Simulation summary

1. OH-terminated amorphous SiO₂ (4.1 OH nm⁻²), reaction O-H* + PH3 → O-PH2* + H2, supercell area of 1.45 nm²: rev-vdW-DF2//r2SCAN+rVV10 (remark: not checked against measurements; one patch of a glass that a learned potential made; the slab has a lower form) reaction energy with the products still adsorbed, referenced to the separated reactants 0.00 eV, reaction energy to the fully separated products, referenced to the separated reactants 0.05 eV, desorption energy of the gaseous by-product 0.06 eV
2. the reaction CH3CH2CH2CH* → CH3CH2CH2C* + H* on Mo(110): rev-vdW-DF2 (remark: not checked against measurements) energy change of the surface reaction, each species adsorbed on its own -0.67 eV
3. amorphous Si₃₆F₈O₆₈ representing fluorosilicate glass (SiOF) with 7 at.% F, reaction Si-F + HF → Si-F + HF of one molecule with one Si-F bond, at one 1.59 Å Si–F bond selected for a low product energy, attacked Si coordinated by 1 F and 3 O, leaving F by 1 Si: rev-vdW-DF2 on r2SCAN+rVV10 geometries (remark: the same calculation in r2SCAN+rVV10 missed its lab check on reaction energies; the glass is a bond-switching model; an exchange, so it measures only a rearrangement of the glass) reaction energy (relative to the gas-phase molecule and pristine glass, by-product in the gas phase, negative if exothermic) 0.00 eV
4. amorphous Si₃₀B₈O₇₂ (borosilicate glass, 4 B : 15 Si), reaction Si-O + HF → Si-F + H-O of one molecule with one Si-O bond, one site chosen for a low-lying TS, d(Si–O) = 1.63 Å, ∠Si–O–Si = 133°, 4 O on the attacked Si, 2 Si on the leaving O: r2SCAN+rVV10 (remark: this method missed its lab check on reaction energies; the glass is a bond-switching model) reaction energy ΔE referenced to the isolated molecule and the bare glass, negative if favorable -0.17 eV
5. OH-terminated amorphous HfO₂ (6.7 OH nm⁻²), reaction [I]* + Hf(NMe2)4 → NMe2* + [I]Hf(NMe2)3 (Hf(NMe2)4 = tetrakis(dimethylamido)hafnium) at a full inhibitor layer of iodoethane (bound by EtI → C2H5* + I*; 1.7 per nm²), supercell area of 1.19 nm²: ωB97M-V//r2SCAN+rVV10 (remark: not checked against measurements; one patch of a glass that a learned potential made; other bonds change too) reaction energy to the fully separated products, referenced to the separated reactants -0.77 eV
6. bare W(110), reaction SiMe2(nOct)(NMe2) → SiMe2(nOct)* + NMe2* (SiMe2(nOct)(NMe2) = (dimethylamino)dimethyl(octyl)silane), 1.48 nm² cell: r2SCAN+rVV10 (remark: not checked against measurements) energy change from isolated reactants to adsorbed products, surface annealed -3.42 eV
7. the reaction CH3CNHCH* → CH3CNHC* + H* on Rh(111): optB88-vdW//rev-vdW-DF2 (remark: not checked against measurements) energy change of the surface reaction, each species adsorbed on its own 0.25 eV
8. amorphous Si2N2O with 1.7 NH2, 3.4 OH and 3.4 NH per nm², reaction N-H* + HfCp(NMe2)3 → N-Hf(C5H5)(NMe2)2* + HNMe2 (HfCp(NMe2)3 = (cyclopentadienyl)tris(dimethylamido)hafnium), 1.18 nm² cell: r2SCAN+rVV10 (remark: not checked against measurements; its edge-sharing tetrahedra may be unusually reactive; one patch of a glass that a learned potential made; the slab has a lower form) reaction energy with the products still adsorbed, referenced to the separated reactants -1.10 eV, reaction energy to the fully separated products, referenced to the separated reactants -0.88 eV, desorption energy of the gaseous by-product 0.23 eV
9. bare WC(0001), ending in W, reaction H2 → H* + H*, 0.88 nm² cell: rev-vdW-DF2//r2SCAN+rVV10 (remark: not checked against measurements) energy change from isolated reactants to adsorbed products, surface annealed -2.00 eV
10. dissociation of adsorbed cyclo[C(CH₂CH₃)CH₂CH₂CH₂CH₂] into cyclo[C(CH₂CH₃)CH₂CH₂CH₂CH]* and H* on Ru(0001): RPBE//rev-vdW-DF2 (remark: not checked against measurements) energy change of the surface reaction, each species adsorbed on its own -0.70 eV
11. the reaction SiBr2* → SiBr* + Br* on Si-terminated C49-TiSi2(021) (axes a < c < b): RPBE//rev-vdW-DF2 (remark: not checked against measurements) energy change of the surface reaction, each species adsorbed on its own -0.67 eV
12. porous OSG (SiCOH) with CH3/Si = 2/3 (Si₂₇C₁₈O₄₅H₅₄ cell), reaction Si-O + HF → Si-F + H-O of one molecule with one Si-O bond, attack on Si bonded to 3 O and 1 C, cleaving one 1.62 Å bond to O that bridges 2 Si at 136°, site chosen for low TS energy: rev-vdW-DF2 on r2SCAN+rVV10 geometries (remark: the same calculation in r2SCAN+rVV10 missed its lab check on reaction energies; the glass is a bond-switching model) reaction energy ΔE referenced to the isolated molecule and the bare glass, negative if favorable -0.20 eV
13. GaN(0001), with three Cl for every four top Ga atoms, etch step *GaCl2 + *N + HF(g) + HF(g) → *GaCl2-F + *N-H + HF(g) (HF splitting its H-F bond over GaCl2 and N, with a second HF as the proton's relay), 1.05 nm² cell: RPBE//r2SCAN+rVV10 (remark: not checked against measurements; other bonds change too; the polar slab has an unscreened field) ΔE_rxn (separated reactants → separated products, most favourable site found) 1.21 eV
14. Al(CH₃CH(CH₂)CH₃)2Cl* decomposition to Al(CH₃CH(CH₂)CH₃)2* + Cl* on the Al termination of RuAl(100): RPBE//rev-vdW-DF2 (remark: this method puts whole depositions too far uphill) energy change of the surface reaction, each species adsorbed on its own 0.26 eV
15. amorphous InGaZnO₄ with a surface OH concentration of 6.9 per nm², reaction O-GaEt2* + H2O → O-GaEt(OH)* + C2H6 (co-reactant's ligand exchange; following O-H* + GaEt3 → O-GaEt2* + C2H6; the grafted Ga is bonded to two O of the surface), surface supercell of 1.16 nm²: rev-vdW-DF2//r2SCAN+rVV10 (remark: not checked against measurements; one patch of a glass that a learned potential made) reaction energy with both reactants and products at infinite separation -0.87 eV, reaction energy ΔE, separated reactants → separated products, at the most favorable site found -1.12 eV, energy of the adsorbed products relative to the separated reactants, before desorption -1.09 eV, desorption energy of the gaseous product 0.22 eV
16. otherwise clean Si(001)-2×1 with in-plane strain ε∥ = +3.0%, reaction PH2* → PH* + H* (decomposition of an adsorbed fragment; the group's H moves to a surface Si atom that is two bonds from its site, and its P atom bonds to a surface Si atom that is two bonds from its site) at the two atoms of one dimer (Si-PH2 and Si-H), surface supercell of 2.51 nm²: r2SCAN+rVV10 (remark: not checked against measurements; a bare dimer is flat rather than buckled in some state; a structure isn't fully relaxed; its electronic state is in doubt; on this stretched face a flat dimer may be lower) net energy change on reaction, ΔE -0.42 eV
17. the reaction CHNCC* → CCNC* + H* on Al/Co-terminated CoAl(110): rev-vdW-DF2 (remark: not checked against measurements) energy change of the surface reaction, each species adsorbed on its own -0.19 eV
18. hydroxylated α-Al₂O₃(0001) with 15.3 bridging OH/nm², reaction O-SiMe3* + Al2Me6 → O-Al2Me5* + SiMe4 (inhibitor's displacement; following O-H* + SiMe3(NMe2) → O-SiMe3* + HNMe2; the grafted Si is bonded to one O of the surface), surface supercell of 1.37 nm²: r2SCAN+rVV10 (remark: not checked against measurements; other bonds change too) reaction energy with both reactants and products at infinite separation -0.63 eV, energy of the adsorbed products relative to the separated reactants, before desorption -1.17 eV, desorption energy of the gaseous product 0.55 eV
19. the reaction TaCp(CO)* → Ta(CO)* + (Cp)* on N-terminated ε-TaN(10-11): RPBE//rev-vdW-DF2 (remark: this method puts whole depositions too far uphill) energy change of the surface reaction, each species adsorbed on its own 1.99 eV
20. reaction Ir(EtCp)(chd)* + H* → Ir(chd)* + EtCpH* on Ir(111), EtCpH: 1-ethylcyclopentadiene, chd: 1,3-cyclohexadiene: r2SCAN+rVV10//rev-vdW-DF2 (remark: this method puts whole depositions too far uphill) energy change of the surface reaction, each species adsorbed on its own -2.63 eV
21. the reaction Co(iPr-amd)* → Co* + iPr-amd* on Co(0001), iPr-amd: N,N'-diisopropylacetamidinate: RPBE//rev-vdW-DF2 (remark: this method puts whole depositions too far uphill) energy change of the surface reaction, each species adsorbed on its own 0.16 eV
22. decomposition of Si₂* to 2 Si* on Al-terminated Al₃Ti(110): optB88-vdW//rev-vdW-DF2 (remark: not checked against measurements) energy change of the surface reaction, each species adsorbed on its own -0.15 eV
23. CH₂C(O)CHC(O)O* fragmentation step giving CH₂C(CH)O* + CO₂* on an Cu(111) slab: r2SCAN+rVV10//rev-vdW-DF2 (remark: not checked against measurements) energy change of the surface reaction, each species adsorbed on its own 0.98 eV
24. the reaction SiIOC(CH3)(CHC(CH3)(O))* → acac* + SiI* on Co/Si-terminated CoSi(100), acac: acetylacetonate: r2SCAN+rVV10//rev-vdW-DF2 (remark: not checked against measurements; close to its periodic image, so may depend on the cell's size; the slab's lower magnetic state isn't used) energy change of the surface reaction, each species adsorbed on its own 0.32 eV